Computed values

r2SCAN predicts that Zr4Al3C6 (P63/mmc) has a formation energy of -0.74 eV/atom. Boltzmann equation in r²SCAN+U predicts that TlCuO (I-4m2) (temperature: 300) has a mean width of the phonons, as a share of their frequency, at 300 K by the Boltzmann equation in r2SCAN+U of 8.09 %. r2SCAN predicts that Ba3Al2Ge4 (P31m) has a density of 4.94 g/cm³, an energy above competing phases of 49 meV/atom, a cohesive energy of 3.76 eV/atom and a states at Fermi level of 0.44 per eV per atom. Measurements on KMg3AlSi3O10(OH)2 (phlogopite, C2/m) find a static permittivity of 6 (at 1 MHz, approximate, natural mica). r2SCAN predicts that KMg3AlSi3O10(OH)2 (P1) has a static dielectric constant of 6.3. r2SCAN gives K2GeH2 (P-1) a formation energy of -0.13 eV/atom. r²SCAN+rVV10 gives Hg2GaTe3I (P21) a shear modulus of 12 GPa and a Young's modulus of 32 GPa. r²SCAN+rVV10 gives Li2GeSe3 (Cmc21) a density of 3.85 g/cm³, an energy above competing phases of 23 meV/atom and a cohesive energy of 3.43 eV/atom. r2SCAN predicts that HgSi2O5 (P21/c) has a calculated band gap of 3.98 eV. r²SCAN+rVV10 predicts that the CdGa6As4Se4(331) surface (F-43m) has a surface energy of 0.75 J/m2. r²SCAN+rVV10 predicts that Cu3InS4 (I-42m) has a shear modulus of 21 GPa and a Young's modulus of 58 GPa. r²SCAN+rVV10 gives Cs4Hg3ZnGa4Te12 (C2/c) (temperature: 300) a lattice thermal conductivity in its best direction at 300 K by the Boltzmann equation in r2SCAN of 0.43 W/(m K), a mean lattice thermal conductivity with one isotope of each element at 300 K by the Boltzmann equation in r2SCAN of 0.35 W/(m K), a share of the heat-carrying phonons' scattering that is by four-phonon collisions at 300 K by the Boltzmann equation in r2SCAN of 18.5 %, a free path beyond which half of the heat is carried at 300 K by the Boltzmann equation in r2SCAN of 14.3 nm, a lattice thermal conductivity along a at 300 K by the Boltzmann equation in r2SCAN of 0.43 W/(m K) and a lattice thermal conductivity along b at 300 K by the Boltzmann equation in r2SCAN of 0.38 W/(m K). Measurements on RhSbAs (P21/c) find a density of 8.55 g/cm³ (arsenopyrite, 298 K). r2SCAN gives RhSbAs (P21/c) a density of 8.41 g/cm³, an energy above competing phases of -24 meV/atom and a cohesive energy of 4.18 eV/atom. r2SCAN predicts that Cu3Ga3Al (P3m1) has a magnetic moment of 0.00 μB/atom. r²SCAN+rVV10 predicts that Rb2NaSbSeS3 (Cm) has a magnetic moment of 0.00 μB/atom. r2SCAN gives the (010) surface of MnFeSi2 (P21) a surface energy of 1.88 J/m2. r2SCAN predicts that Pb4MnTi3O12 (I4mm) has a volume of 12.5 Å³/atom. r²SCAN+rVV10 gives C18H5 (P2/m) a magnetic moment of 0.00 μB/atom. r2SCAN predicts that Ba2V2O5 (P4/mmm) has a contrast of the reflectance between polarisations at 633 nm of 6 points, a mean ε2 of the transitions between bands from 800 to 2500 nm of 7.6, a mean absorption of a small sphere in water from 700 to 1350 nm of 21.9 μm² per μm³ and a mean absorption of a small sphere in water from 400 to 700 nm of 13.2 μm² per μm³. HSE06 predicts that CaGa2P2 (R-3m) has a least vertical distance from the electrons' band to the next, near its edge, in HSE06, up to 5 eV of 0.64 eV. r²SCAN with independent particles and HSE06's gap, where absorption reaches 1 per μm predicts that K2CuCdSiAs3 (Pm) (remark: 0.48 eV above the gap) has a photon energy at which absorption reaches 1 per μm of 1.29 eV. r2SCAN gives the Y2BiO(001) surface (P4/nmm) a surface energy of 0.65 J/m2. r2SCAN gives CaDy3Ni6P6O2 (P4mm) a bulk modulus of 123 GPa. perturbation theory (r²SCAN) gives TiAuAl (F-43m) (temperature: 300, bands: hse06, carriers: electrons, doping: 19) an electronic permittivity, as AMSET was given it of 22.0. r²SCAN+rVV10 predicts that the (11-20) surface of Ba7Bi8O24 (R32) has a surface energy of 0.95 J/m2.